We ran r2SCAN on a (100) slab of tetragonal CdHg₂S₃ [I4̄m2] (4.1 Å film) and found that its surface energy is 0.26 J/m².
When a (100) slab of orthorhombic Pt₂Al [Pnma] (5.4 Å film) is calculated with PBEsol (remark: doubtful: this method may have relaxed the cell to another structure than the given one), the density of states within about 0.2 eV of the Fermi level is 0.632 states/eV per atom.